amorphous InGaO_x (In/Ga = 1/5), Ga atom (bonded to 5 O at 1.91 to 2.03 Å), defect-free quenched configuration #1 by LAK on r²SCAN geometries (remark: such values missed their lab check; a learned potential made the glass) → quadrupole interaction constant C_Q of the ⁷¹Ga nucleus 10.0 MHz
O vacancy near the amorphous HfO2/amorphous SiO2 interface, 0.8 Å into the amorphous SiO2 from interface 1, total charge 0, reaction: the O vacancy + H2 → 2 H on its cations by r²SCAN+rVV10 (remark: one path at one site in one model; the bonds that change differ from those named; may include a change elsewhere in the stack; not checked against measurements) → forward energy barrier 2.71 eV, activation energy of the reverse reaction 1.91 eV, total-energy change from initial to final state 0.81 eV
silicon (100)-(2×1) surface in which every dimer carries one OH group and one hydrogen atom (OH always on the same side of the row), reaction Si-H* + SiMe3(NMe2) → Si-SiMe3* + HNMe2 (SiMe3(NMe2) = (dimethylamino)trimethylsilane), lateral cell area 1.18 nm², under 10 Pa of gas by transition-state theory on HSE06-D3(BJ)//r²SCAN+rVV10 (remark: r2SCAN+rVV10 missed its lab check on sticking probabilities; with estimated vibrations) → log10 of the net turnover frequency in s⁻¹ at 150 °C, neglecting competing reactions -10.6, log10 of the net turnover frequency in s⁻¹ at 250 °C, neglecting competing reactions -9.0, log10 of the net turnover frequency in s⁻¹ at 350 °C, neglecting competing reactions -7.9, log10 of the net turnover frequency in s⁻¹ at 450 °C, neglecting competing reactions -7.2
breakdown of RuO(CH2CHCHCH2) already adsorbed on ruthenium (10-15) into RuO* and CH2CHCHCH2* by r²SCAN+rVV10//rev-vdW-DF2 (remark: the same calculation in rev-vdW-DF2 missed its lab check; a bond is so stretched that an adsorbate may be little more than its pieces; the path may not begin at the reactant's pose; no saddle, as the path falls straight to the products) → forward barrier on the proposed reaction coordinate, measured from the adsorbed reactant 0.25 eV